First-principles data

Task: estimate the HSE06 result for HfNiP (P-6m2) (biaxially strained by -2.4% in the (0001) plane) (remark: without LO-TO splitting).
Answer: highest-frequency Γ mode without LO–TO splitting 492 1/cm

Task: estimate the HSE06 result for Fe<sub>3</sub>Ge (Fm-3m) (+2.4% [111] uniaxial strain, lateral dimensions fixed) (remark: without LO-TO splitting).
Answer: highest-frequency Γ mode without LO–TO splitting 253 1/cm